When a pair made of Mg substituting for B and S substituting for N (MgB–SN) in BN [#216] (net charge 0 e) is calculated with r²SCAN (remark: such values missed their lab check, which had only other elements), the initial-state B 1s core-level shift (CLS) in binding energy vs. pristine bulk, mean over 3 atoms 2.4 Å from the defect centre is -0.07 eV, the initial-state B 1s core-level shift (CLS) in binding energy vs. pristine bulk, mean over 2 atoms 2.7 Å from the defect centre is -0.21 eV and the initial-state B 1s core-level shift (CLS) in binding energy vs. pristine bulk, mean over 3 atoms 3.0 Å from the defect centre is 0.13 eV.